Simulation summary

r²SCAN run on Rb16K7PbRh8Cl48 in Cm finished: enthalpy of formation = -1.7 eV atom⁻¹
r2SCAN+rVV10 run on B2 Bi1 Lu1 O6 in #148 finished: enthalpy of formation = -2.7 eV atom⁻¹